First-principles data

[RPBE] diffusion of zinc along a Σ7 (321)[-111] symmetrical tilt grain boundary in face-centered cubic aluminum (remark: the same calculation in r2SCAN missed its lab check): energy of the segregated solute minus that at its most stable site in bulk Al = -0.18 eV